Simulation summary

Within TM, a Co-on-Ni substitution in Sc2Ni (#227) (on 1 of 8 sublattice sites) (remark: doubtful: it includes the strain energy of another functional's geometry) is found to have an energy of substitution of 0.35 eV.
Within PBEsol, Ag substituting for Au in AuCu2 (I4/mmm) (11.1% Ag) (remark: doubtful) is found to have a mean density of states in a window of roughly ±0.4 eV centred on EF of 0.278 states/eV per atom.